crystal	case	functional	remark	result
reaction Ir(EtCp)(chd)* + O* → Ir(EtCp)* + cyclo[CH(O)CHCH2CH2CHCH]* on Ir(211)	chd: 1,3-cyclohexadiene	RPBE//rev-vdW-DF2	this method puts whole depositions too far uphill	reaction energy with each species adsorbed separately -0.20 eV
the reaction SiBr2I2* → SiBrI2* + Br* on Si-terminated TiSi(210) (axes b < c < a)	-	harmonic transition-state theory on rev-vdW-DF2	this method missed its lab check on barriers; an adsorbate has partly split; an earlier saddle may be higher; it probably has a faster way to split; the saddle is mainly another motion than the bond's breaking	lg(k_fwd/s⁻¹) at 200 °C 11.0; lg(k_fwd/s⁻¹) at 300 °C 11.2; lg(k_fwd/s⁻¹) at 400 °C 11.4